Ru(0001) surface with a monolayer of hydrogen adsorbed at fcc hollow sites, surface Ru atom (bonded to 3 H and 9 Ru, and to C of the adsorbate; 0.5 Å above the adsorbate-free surface's top heavy atom) beside intact adsorbed CO, coverage 0.99 per nm² | RPBE ΔSCF on r2SCAN+rVV10 geometries | core-level Ru 3d5/2 binding energy (from the Fermi level, calibrated to one measured line): 280.29 eV | core-level Ru 3d5/2 binding-energy shift (relative to the substrate's own line): 0.29 eV